Computed values

Task: estimate the DD-PBE0 on HSE06 geometries result for the Pt-Na pair (Pt(Si)–Na(i)) in diamond cubic Si (charge 0, spin 1/2, about C1 symmetry, nucleus: Pt with 4 Si at 2.32 to 2.38 Å and 1 Na at 2.67 Å, part of the defect and with the most spin) (remark: transition-metal guests' couplings missed their lab check; the ground state is unsure; the orbital term is left out, and may be large).
Answer: axial ¹⁹⁵Pt hyperfine coupling b (A∥ = a + 2b) 213 MHz